Task: estimate the HSE06 result for Pt on Si's site next to S on Si's site in diamond cubic Si [Fd-3m] (charge 0, spin 1, about C3v symmetry, nucleus: Si with 4 Si at 2.36 Å, 5.94 Å from the atom with the most spin, mean of 6 alike) (remark: the ground state is unsure; sensitive to the k-mesh).
Answer: net unpaired spin inside the atomic Voronoi polyhedron 0.035 electrons, s-projected spin magnetization within the atom's PAW sphere 0.004 electrons, p contribution to the site's PAW-sphere spin magnetisation 0.013 electrons and atomic d spin population ρ_d (PAW sphere) 0.001 electrons

Q: What does r2SCAN on HSE06 geometries give for an oxygen–magnesium defect pair (O_{C}–Mg_{Si}) in 4H-silicon carbide (4H polytype, charge -1, spin 1/2, on the hexagonal site of C and the quasi-cubic site of Si, about Cs symmetry, nucleus: Si with 4 C at 1.89 to 1.90 Å, 2.7 Å from the atom with the most spin)?
A: The net unpaired spin inside the atomic Voronoi polyhedron is 0.058 electrons.

Q: What does DD-PBE0 on HSE06 geometries give for an yttrium–titanium defect pair (Y_{Zr}–Ti_{Hf}) in HZO [Pc, no. 7] (polar orthorhombic phase, Hf and Zr in alternate (001) planes, charge 0, spin 1/2, about C1 symmetry, nucleus: Ti with 7 O at 1.93 to 2.29 Å, part of the defect, 2.03 Å from the atom with the most spin) (remark: a lower, rearranged state exists)?
A: The net unpaired spin inside the atomic Voronoi polyhedron is -0.044 electrons.

Q: What does r2SCAN on HSE06 geometries give for a substitutional bromine impurity at the oxygen site (Br_{O}) in monoclinic hafnium oxide [P2_1/c, no. 14] (charge 0, spin 1/2, on the O site with 3 Hf at a mean 2.08 Å, about C1 symmetry, nucleus: Hf with 7 O at 2.04 to 2.23 Å, 3.24 Å from the atom with the most spin)?
A: The net unpaired spin inside the atomic Voronoi polyhedron is 0.038 electrons.

Q: What does HSE06 give for a phosphorus–hafnium defect pair (P_{Si}–Hf_{Si}) in beta-silicon nitride (charge 0, spin 1/2, about C1 symmetry, nucleus: Si with 4 N at 1.66 to 1.74 Å, 3.05 Å from the atom with the most spin) (remark: this charge is never the stable one)?
A: The net unpaired spin inside the atomic Voronoi polyhedron is 0.010 electrons, the s-projected spin magnetization within the atom's PAW sphere is 0.004 electrons and the p contribution to the site's PAW-sphere spin magnetisation is 0.006 electrons.

Q: What does DD-PBE0 on HSE06 geometries give for an yttrium–chlorine defect pair (Y_{Zr}–Cl_{O}) in m-zirconia (charge -1, spin 1/2, on the O site with 3 Zr at a mean 2.09 Å, about C1 symmetry, nucleus: Zr with 7 O at 2.00 to 2.34 Å, 3.29 Å from the atom with the most spin)?
A: The net unpaired spin inside the atomic Voronoi polyhedron is 0.018 electrons.